| Formula | Symmetry | Case | Method | log₁₀ D*(Li) (value or upper bound, 600 K, 2% Li vacancies, uMLIP MD) [cm²/s] | Base-10 logarithm of the lithium ion conductivity (or its upper limit) at 600 K with 2% vacancies on the lithium sublattice from molecular dynamics using a universal machine-learning potential [S/cm] | E$_a$ for Li diffusion (2% Li-site vacancies, uMLIP-MD) [eV] |
|---|---|---|---|---|---|---|
| tetragonal KNaLi$_4$O$_3$ | I4mm | element: Li, temperature: 600, vacancies: 2 | PET-MAD, by classical dynamics | -6.40 | -1.13 | 0.16 |